Computed values

Q: What does HSE06 give for a (112̄0)-oriented surface of RbNaHg₂Br₆ (R3̄, rhombohedral) (10.7 Å film) (remark: doubtful: the cells may differ in a second way, such as a distortion that only some of them made, so their differences needn't come from the stated change)?
A: The calculated direct band gap is 3.835 eV.